DFT results

HSE06 gives a pair made of a substitutional Ge impurity at the Si site and a substitutional vanadium impurity at the Si site in 4H-silicon carbide (4H polytype, charge 0, spin 1/2, on the hexagonal site of Si and the quasi-cubic site of Si, about Cs symmetry, nucleus: C with 2 Si at 1.86 Å, 1 Ge at 1.96 Å and 1 V at 1.98 Å, 1.98 Å from the atom with the most spin) a ¹³C hyperfine A-tensor eigenvalue closest to zero of -19.8 MHz, an intermediate-magnitude principal value of the ¹³C hyperfine tensor of -21.2 MHz, a largest-magnitude principal value of the ¹³C hyperfine tensor of -23.5 MHz and a core contribution to A$_{iso}$(¹³C) of 3.14 MHz.